DFT results

According to r2SCAN on HSE06 geometries, Mg on Al's site next to S on N's site in wurtzite AlN (P63mc) (charge +1, spin 1/2, about Cs symmetry, nucleus: Al with 4 N at 1.86 to 1.96 Å, 1.96 Å from the atom with the most spin) has a quadrupole coupling constant C_Q(²⁷Al) of 9.75 MHz and an atomic spin population (Voronoi partitioning) of 0.001 electrons.
According to DD-PBE0 on HSE06 geometries, Ir on the Al site in corundum (Al2O3) (charge +2, spin 1, about C1 symmetry, nucleus: Al with 6 O at 1.79 to 2.12 Å, 2.89 Å from the atom with the most spin) has a quadrupole coupling constant C_Q(²⁷Al) of -4.14 MHz and an atomic spin population (Voronoi partitioning) of 0.002 electrons.